First-principles data

With r2SCAN+D3(BJ), we obtain for N_{i}× in VSe2 (vanadium(IV) selenide) in P63/mmc, hexagonal (supercell of 36 atoms) a maximum atomic displacement in the host lattice of 0.794 angstrom.
Calculations on C_{i}× in BaMgAu in P-6m2, hexagonal (supercell of 24 atoms) with r²SCAN yield a maximum atomic displacement in the host lattice of 0.286 angstrom.